Calculations on TlSi3As3 (Pbam) with r2SCAN+rVV10 yield a shortest Si–Si distance of 2.32 angstrom, a shortest Si–As bond length of 2.34 angstrom and a shortest Tl–As bond length of 3.35 angstrom.
Calculations on RbK3(O2)4 (I4/mmm) with r2SCAN shifted to the HSE06 gap yield an index of refraction at 589 nm for light polarized perpendicular to the c-axis of 1.58 and a refractive index at 589 nm for light polarized along c of 1.61.
Calculations on BaMoF5 (P2_12_12_1) with r2SCAN+U yield a saturation magnetisation μ_0M_s of 0.34 T.
Calculations on BaPtAl2 (Cmcm) with DFT-r2SCAN yield an E_form of -0.86 eV atom⁻¹.